crystal & symmetry & theory & elastic constant C44 [GPa] & Poisson's ratio (Hill average) & longitudinal speed of sound in a polycrystal [km/s] & transverse speed of sound in a polycrystal [km/s] & elastic Debye temperature [K] \\
\hline
TiCr2NiO6 & R3, no. 146 & rigid-ion Morse (force field) & 105.1 & 0.284 & 8.368 & 4.595 & 706.8 \\